Computed values

crystal  symmetry  method  remark  formation energy from the elements [eV/atom]
W3Ti4MoSi8  Pm  MACE-MPA-0 (machine-learned potential)  doubtful: it relaxed to a cell whose proportions differ from the given one's by over 8%  -0.42
MgZnO2  Cm  r2SCAN meta-GGA  doubtful: it includes the strain energy of another functional's geometry  -2.30
YIn2N3  P-3m1  PET-OMAD-S (machine-learned potential)  -  -0.53
Ti3Cu2Al  Pmmn  DFT-LDA  -  -0.21
GaAl3O6  R3, #146  DFT (PBE)  doubtful: it includes the strain energy of another functional's geometry  -2.82
NbSnS4  P-6m2, #187  DFT-LDA  -  -0.78
TaMoSe4  P-6m2, #187  rev-vdW-DF2  -  -0.73
Pt2PdNiSi4  Pm, #6  DFT (PBE)  -  -0.59